DFT results

compound & space group & system & theory & remark & result \\
\hline
LiOsO$_{3}$ & No. 167 & ε$_{biax}$ = +1.5% in the (0001) plane, all other strains zero & PBE & - & electronic density of states near the Fermi level (within about 0.2 eV) 0.568 states/eV per atom; strain-induced change in total energy 5.359 meV atom⁻¹; direction-averaged in-plane stress σ$_{ip}$ (positive for tension) 6.006 GPa \\
MoCu2Al & F-43m & on the lattice of NiCu2Al & PBE & - & electronic density of states near the Fermi level (within about 0.2 eV) 0.926 states/eV per atom; ⟨v$_{F}$⟩ 2.437 10⁵ m/s; spin polarization near E$_{F}$ 8.99 %; Drude plasma energy ħω_p averaged over directions 3.820 eV; directionally averaged resistivity–mean free path product 8.909 10⁻¹⁶ Ω m² \\
Mn2FeNi & P4mm & - & revPBE & doubtful & electronic density of states near the Fermi level (within about 0.2 eV) 1.074 states/eV per atom; ⟨v$_{F}$⟩ 3.081 10⁵ m/s; spin polarization near E$_{F}$ 19.79 %; maximum atom-resolved spin moment 1.895 μB \\
Cd$_{2}$SeTe & No. 123 & in the Sn$_{2}$SeTe lattice & r2SCAN & - & electronic density of states near the Fermi level (within about 0.2 eV) 0.396 states/eV per atom; ⟨v$_{F}$⟩ 3.297 10⁵ m/s \\
Mg$_{2}$Sb & No. 225 & - & WC & - & electronic density of states near the Fermi level (within about 0.2 eV) 0.667 states/eV per atom; ⟨v$_{F}$⟩ 7.687 10⁵ m/s \\
WReS$_{4}$ & No. 187 & - & PW91 & - & electronic density of states near the Fermi level (within about 0.2 eV) 0.582 states/eV per atom \\
GaAlNAs & No. 160 & in the GaAlNP lattice & PBE & - & electronic density of states near the Fermi level (within about 0.2 eV) 0.201 states/eV per atom \\
KTiS$_{2}$ & No. 166 & - & PBE & - & electronic density of states near the Fermi level (within about 0.2 eV) 0.443 states/eV per atom; ⟨v$_{F}$⟩ 1.939 10⁵ m/s; spin polarization near E$_{F}$ 60.73 %; maximum atom-resolved spin moment 0.769 μB \\